DFT results

formula; space group; case; method; E_f [eV]
ZnGa2SSe3; P1; neutral Se vacancy (site 2 of 3), 35-atom cell, from the pure elements; PBEsol; 2.46